Computed values

the study of adsorption in the RPA (on RPBE's orbitals and structures) run on TbRh2Ge2(001) surface (space group I4/mmm) finished: RPA energy of CO bound to a single surface atom minus that at its lowest-energy other site = 0.21 eV
r2SCAN+rVV10 run on HfTeO5 (space group C2/c), (001) surface finished: E_surf = 1.4 J/m^2
HSEsol run on GaVF6 (space group R-3) finished: magnetic moment per atom = 0.2 Bohr magnetons per atom
r2SCAN+rVV10 run on Y2PI2 (space group R-3m) finished: calculated VBM–CBM gap = 0.0 eV
r2SCAN run on Ta3W (space group Immm), interstitial P finished: V(host + one P atom) − V(host) = 17.8 Å^3, ΔM_tot of the cell on adding one P atom = 0.00 Bohr magnetons
r2SCAN run on strontium hexafluorozirconate(310) surface (space group Cmme) finished: E_surf = 0.6 J/m^2
HSE06 run on CuFe(NO)(CN)5 (space group I4mm) finished: calculated minimum direct band gap = 3.93 eV
r2SCAN run on Zr2InN (space group P63/mmc) finished: bulk modulus B_0 = 143 GPa
r2SCAN+rVV10 run on AuIrTe4 (space group P2/m) finished: formation energy = -0.2 eV atom⁻¹
the study of a defect (r2SCAN, along one configuration coordinate) run on Cu2HgGeSeS3 (space group Cm), Ni_Cu center finished: acceptor-related photoluminescence bandwidth (room temperature) = 0.19 eV
r2SCAN run on Gd2Al3(331) surface (space group Fdd2) (remark: on the second side of (331), next to Gd) finished: activation barrier E_a for H2O(ads) dissociation calculated with the r2SCAN functional = 0.12 eV, TS energy for H2O bond scission calculated with the r2SCAN meta-GGA = -0.814 eV
r2SCAN run on BiZr2O2 (space group I4/mmm), (105) surface finished: E_surf = 0.9 J/m^2
HSE06 run on TiGa15Bi8P8 (space group C2) finished: calculated VBM–CBM gap = 0.8 eV
r2SCAN run on MgCd4O5 (space group I-4) finished: formation energy = -1.5 eV atom⁻¹
r2SCAN run on NaLaFeH6 (space group F-43m) finished: bulk modulus B_0 = 65 GPa
r2SCAN run on Cr2MoO6 (space group P42/mnm) finished: largest atomic magnetic moment = 2.30 Bohr magnetons, saturation magnetic polarisation J_s = 0.00 T, min(E_non-FM) − E_FM = -30 meV per magnetic atom